DFT results

Within HSE06+D3, ScCl2Br (space group C2/m, monoclinic) is found to have a lattice constant a of 6.423 Å, a lattice constant b of 11.47 Å, a lattice constant c of 6.522 Å, a density of 2.837 g/cm³, a mean distance to the nearest neighbour of 2.530 Å and a β of the conventional cell of 107.5 °.

Within r2SCAN, TiSiO4 (space group Pnc2) is found to have a lattice constant a of 4.716 Å, a lattice constant b of 4.366 Å, a lattice constant c of 5.169 Å, a density of 4.367 g/cm³ and a mean distance to the nearest neighbour of 1.774 Å.